Simulation summary

[DFT (r2SCAN)] VCoNi2 in Amm2: nearest-neighbour bond length d(Co–Ni) = 2.46 angstrom, Ni–Ni nearest-neighbor distance = 2.47 angstrom, nearest-neighbour bond length d(V–Co) = 2.47 angstrom, nearest-neighbour bond length d(V–Ni) = 2.47 angstrom
[DFT (r2SCAN)] Sc5Ge2Sb2 in Cmce: nearest-neighbour bond length d(Sc–Ge) = 2.74 angstrom, nearest-neighbour bond length d(Sc–Sb) = 2.92 angstrom
[DFT (r2SCAN)] HfCoIn5 in P4/mmm: nearest-neighbour bond length d(Co–In) = 2.66 angstrom, In–In nearest-neighbor distance = 2.89 angstrom, nearest-neighbour bond length d(Hf–In) = 3.12 angstrom
[r2SCAN+rVV10] C12H9AuCl3N3 in P-1: nearest-neighbour bond length d(C–H) = 1.08 angstrom, nearest-neighbour bond length d(C–N) = 1.32 angstrom, C–C nearest-neighbor distance = 1.35 angstrom, nearest-neighbour bond length d(Au–C) = 1.99 angstrom, nearest-neighbour bond length d(Au–Cl) = 2.31 angstrom